DFT results

Within r2SCAN ΔSCF on r2SCAN+rVV10 geometries, a surface Ir atom (bonded to H and 9 Ir; level with the adsorbate-free surface's top heavy atom; one of 4 alike) beside the adsorbed product of the step SiH3* → SiH2* + H* (earlier: SiH4 dissociates at its bond to H) on bare Ir(111) slab (surface coverage 0.98 nm⁻²) (remark: its lab check passed, but had no case like this; one H had left the Si atom beforehand, which the equation doesn't show; the product may have lower forms) is found to have an Ir 4f7/2 core-level binding energy (CLBE, Fermi-level reference, aligned to one measured peak) of 60.35 eV, a ΔBE(Ir 4f7/2) vs. the substrate peak of -0.46 eV, an initial-state term of ΔEB(Ir 4f7/2) relative to the substrate line of -0.46 eV and a core-hole screening contribution to the Ir 4f7/2 BE shift relative to the substrate signal of 0.00 eV.